Simulation summary

We ran rev-vdW-DF2//r²SCAN+rVV10 on the reaction Ta(NMe2)5 → C10H29N5Ta* + H* (by C-H scission; Ta(NMe2)5 = pentakis(dimethylamido)tantalum) at a full inhibitor layer of acetylacetone (enol) (bound by Hacac → C5H7O2* + ½ H2; 2.5 per nm²), less one molecule per cell, on bare Ru(0001) slab (1.57 nm² surface unit cell) (remark: not checked against measurements; a product has no bond to the surface, and might desorb) and found that its reaction energy to the adsorbed products, relative to the separated reactants is -0.54 eV. When the reaction MoO2Cl2 → MoO2Cl* + Cl* at a full inhibitor layer of butyl(dimethylamino)dimethylsilane (bound by SiMe2(nBu)(NMe2) → SiC8H20N* + ½ H2; 2.0 per nm²), less one molecule per cell, on bare Mo(110) slab (1.54 nm² surface unit cell) is calculated with rev-vdW-DF2//r²SCAN+rVV10 (remark: not checked against measurements), the reaction energy to the adsorbed products, relative to the separated reactants is -5.04 eV.